Calculated properties

Compound	Symmetry	Functional	ε_∞ (isotropic average)	Polarization-averaged long-wavelength refractive index
HZO	#31	r2SCAN+D3(BJ)	5.539	2.354